We ran DFT (r2SCAN) on PaK2SbO6 (P4/mmm) and found that its mean Bader atomic volume of potassium is 17.1 Å^3, its mean Bader atomic volume of protactinium is 15.1 Å^3, its mean Bader atomic volume of antimony is 9.3 Å^3 and its mean Bader atomic volume of oxygen is 14.4 Å^3.
We ran r2SCAN+rVV10 on C12H14Cl2N2O8 (P-1) and found that its electron effective mass me* at 6° to [011] is 0.98 m0 and its effective electron mass along a direction 23° from [010] is 2.5 m0.